DFT results

Compound	Symmetry	Method	Result
CoPdTi$_{4}$	#123	DFT-r2SCAN	incompressibility 147 GPa
Br$_{5}$CdKTl$_{2}$	#36	r²SCAN+rVV10	formation energy -1.15 eV per atom
Pt8Cu2Ga	C2/m	DFT-r2SCAN	density of states at the Fermi level with spin-orbit coupling 0.72 per eV per atom
Zr6MoPd	I4/mmm	DFT-r2SCAN	lightness (L*) 82; a* 0.00; b* coordinate in CIELAB colour space 2; C* (CIELAB color) 2